Calculated properties

GaZrMoO6 (space group P42nm)
functional: r²SCAN+U shifted to the HSE06 gap
ordinary refractive index at 589 nm: 2.50
refractive index for 589 nm light polarised parallel to the c-axis: 2.53

SrMg5Bi4 (space group #164)
functional: r²SCAN+rVV10 shifted to the HSE06 gap
ordinary refractive index at 589 nm: 4.39
refractive index for 589 nm light polarised parallel to the c-axis: 4.50